## brookite TiO2, +6.75% shear deformation between [010] and [001]
SCAN results
directional harmonic mean hole mass ⟨1/mh*⟩⁻¹: 1.672 m_0
experimental value: unstrained TiO2 (anatase, I41/amd): hole mass = 0.8 m_e (298 K)

## MoZrSeTe3 (space group P3m1, no. 156), +0.75% shear deformation between [11-20] and [0001]
HSE06 results
mean density of states in a window of roughly ±0.4 eV centred on EF: 0.175 states/eV per atom

## Y5Nb2O12 (space group C2/m, no. 12), biaxial ε∥ = -2%, (001) plane
PBEsol results
mean density of states in a window of roughly ±0.4 eV centred on EF: 0.069 states/eV per atom
strain energy per atom: 10.62 meV atom⁻¹
direction-averaged in-plane stress σip (positive for tension): -6.369 GPa

## MgHg2Be2S5 (space group I-4m2, no. 119), with the lattice vectors of MgHg2Be2Se5
HSE06 results
calculated minimum direct energy gap: 1.935 eV

## Cd2HgSSe2 (space group P-3m1, no. 164)
HSE06 results
calculated bandgap: 0.0 eV

## BaLuO6I (space group P312, no. 149)
HSE06 results
remark: doubtful: it includes the strain energy of another functional's geometry
E_f: -2.0 eV atom⁻¹

## As2SSe2 (space group C2/m, no. 12)
r2SCAN+D4 results
volume per atom: 24 Å^3/atom

## InGaP2 (space group R3m, no. 160), R3m ordering, 12% unlike pairs
SCAN+rVV10 results
calculated bandgap: 0.9 eV
experimental value: Ga0.5In0.5P (alloy, F-43m): band gap = 1.9 eV (298 K, direct, random alloy (disordered Ga/In))